Computed values

Tricarbonyl(trimethylenemethane)ruthenium adsorbed on bare Ru(0001) (1.01 nm² cell) was studied in r2SCAN+rVV10 (remark: the adsorbed molecule has a nearly broken bond), where its d_min(C_molecule–Ru_surface) equals 2.00 angstrom, its nearest molecule-to-surface Ru-Ru distance equals 2.66 angstrom, its d_min(O_molecule–Ru_surface) equals 2.19 angstrom, its max. Δd/d_0 of the molecule's Ru-C bonds on adsorption equals 61 % and its net Bader charge on the adsorbed molecule equals -1.39 e.